Simulation summary

rock-salt AgCl in Fm-3m, +0.8% uniaxial strain along [111]; PET-OMAD-S (machine-learned potential); strain-induced change in total energy 0.048 meV per atom; σ (uniaxial, tension positive) 0.105 GPa
CaZn2Bi2 in C2/m; GGA-PBEsol; calculated band gap 0.00 eV
Ba-Mg-Au-In compound BaMgAu₂In₂ in P3̄m1, #164; GGA-PBEsol; bulk elastic modulus 57 GPa
CaGeO3 perovskite in Pnma, +1% uniaxial strain along [001], other dimensions held; GGA-PBEsol; lowest Γ-point phonon frequency excluding acoustic modes (imaginary reported as negative) 138.7 1/cm; average high-frequency dielectric constant 4.603; mean long-wavelength refractive index 2.145
Sr-Ag-Ga compound Sr₂AgGa₃ in P6̄m2, #187; GGA-PBEsol; stiffness matrix element C33 32.00 GPa; stiffness matrix element C44 27.63 GPa; orientationally averaged unscreened plasma frequency 4.555 eV; ωp (basal plane) 4.501 eV; c-axis Drude plasma frequency 4.661 eV; directionally averaged resistivity–mean free path product 13.70 10⁻¹⁶ Ω m²
silver mercury aluminum telluride AgHg₂AlTe₄ in I4̄2m, #121; GGA-PBEsol; lowest Γ-point phonon frequency excluding acoustic modes (imaginary reported as negative) 25.38 1/cm
copper tin bromide Cu₂SnBr₆ in R3̄, #148, external pressure of 8 GPa; DD-RSH-CAM; calculated band gap 2.50 eV
BeMg₃SeTeS₂ in Cm, #8, uniaxial strain ε = -0.8% along [010]; r²SCAN; ε(0) 7.3